Formula, Case, Theory, Remark, Result
amorphous InGaZnO4, "Ga atom (bonded to 4 O; 3.87 Å from the defect) at an O vacancy holding one H (charge +1; as H on metal; the missing O was bonded to 1 In, 2 Ga and 1 Zn; nearest metals Ga at 1.8 Å, Zn at 2.1 Å, In at 2.3 Å, Ga at 2.3 Å and Ga at 3.4 Å)", DFT-r2SCAN, "not checked against measurements; a learned potential made the glass; without the cell's charged background, about 0.2 eV higher per unit of positive charge; with the core hole its sign may differ", "ΔEB(Ga 1s, initial state) with respect to the pristine-film Ga average 0.12 eV; initial-state Ga 1s core-level binding energy shift relative to the same atom in the defect-free structure 0.10 eV"
W(110) (clean surface), "ordered monolayer of the amine C8H19N (R-NH2 → RNH2*, R = octyl), 3.54 molecules per nm², 1 per cell", rev-vdW-DF2, not checked against measurements, reaction energy per molecule relative to the uncoated surface and gas-phase molecules (negative = favorable) -1.82 eV; reaction energy per unit area relative to the uncoated surface and gas-phase molecules (negative = favorable) -6.4 eV/nm²; surface work function prior to functionalisation 5.11 eV
gas-phase dissociation BMe(OMe)⁺ → B(OMe) + CH3⁺, -, ωB97M-V//ωB97X-D3(BJ), not checked against measurements, dissociation energy D_0 6.45 eV
Si–O bond-breaking reaction of HF with the gallium silicate cluster Si(OH)3-OGa(OH)2(H2O) in water, "3 further explicit waters, etchant at 1 mol/L, associative path", PBE0-D3(BJ)/SMD//B3LYP-D4, "this method missed its lab check; the change with temperature is unreliable; the metal has fewer neighbors than in many solids, so may react far more easily than its film; the metal may hold too few waters; forms with a further bridge, which can be much lower, were left out", log10 of the per-bond transition state theory rate in s⁻¹ at 80 °C in 1 M etchant 4.6